When VCrB (space group Pnma) is calculated with r²SCAN, the interband ε2 (0.5 eV) is 78, the interband ε2 (0.75 eV) is 51, the interband ε2 (1 eV) is 40, the interband ε2 (1.25 eV) is 33, the interband ε2 (1.5 eV) is 32 and the interband ε2 (2 eV) is 28. We ran r²SCAN on Zr4NiPt (space group I422) and found that its volume is 19.4 Å³ per atom. When Sb$_2$O$_2$Se (space group I4/mmm) is calculated with r²SCAN shifted to the HSE06 gap, the refractive index at 589 nm (across c) is 4.62 and the refractive index at 589 nm (along c) is 3.76. When La$_4$InGe$_3$ (space group Pmm2) is calculated with r²SCAN, the mean Bader charge (La) is 1.26 e, the mean Bader charge (In) is -1.03 e and the mean Bader charge (Ge) is -1.34 e. When Mg$_2$NiAu$_4$ (space group I4/mmm) is calculated with r²SCAN, the volume is 17.3 Å³ per atom. We ran r²SCAN+U on CaEuFeNbO$_6$ (space group F$\bar{4}$3m) and found that its field gradient Vzz (Ca) is 0.00 ×10²¹ V/m², its field gradient Vzz (Eu) is 0.00 ×10²¹ V/m², its field gradient Vzz (Fe) is 0.00 ×10²¹ V/m², its field gradient Vzz (Nb) is 0.00 ×10²¹ V/m², its field gradient Vzz (O) is 0.35 ×10²¹ V/m² and its field gradient's asymmetry (O) is 0.18. When Rb$_2$Cd$_3$Br$_8$ (space group C2/m) is calculated with r²SCAN+rVV10, the electrons per atom (filled shells, Rb 4p) is 6.0, the band centre from the valence band top (filled shells, Rb 4p) is -9.12 eV, the electrons per atom (filled shells, Cd 4d) is 10, the band centre from the valence band top (filled shells, Cd 4d) is -6.90 eV, the electrons per atom (filled shells, Br 4p) is 5.7 and the band centre from the valence band top (filled shells, Br 4p) is -1.15 eV. We ran r²SCAN on Yb2Zr2O5Se2 (space group I4/mmm) and found that its nearest neighbours (Zr–O) is 1.96 Å, its nearest neighbours (Yb–O) is 2.46 Å and its nearest neighbours (Yb–Se) is 2.99 Å.